First-principles data

alpha-Hf was studied in LDA (VWN), where its density of states within about 0.2 eV of the Fermi level equals 0.844 states/eV per atom.
Within GGA-PBEsol, AuZn2 [I4/mmm] (+0.75% uniaxial strain along [110]) is found to have a density of states within about 0.2 eV of the Fermi level of 0.261 states/eV per atom, a mean Fermi velocity of 11.98 10⁵ m/s and a uniaxial stress, positive in tension of 0.856 GPa.
YSn3 [Pm-3m] was studied in LDA (VWN) (remark: doubtful), where its density of states within about 0.2 eV of the Fermi level equals 0.477 states/eV per atom and its mean Fermi velocity equals 7.227 10⁵ m/s.
BaAu5 [P6/mmm, No. 191] (uniaxial strain ε = +1.5% along [1-100]) was studied in DFT-LDA (remark: doubtful: the k-mesh, or the interpolation on it, may be too coarse), where its density of states within about 0.2 eV of the Fermi level equals 0.473 states/eV per atom.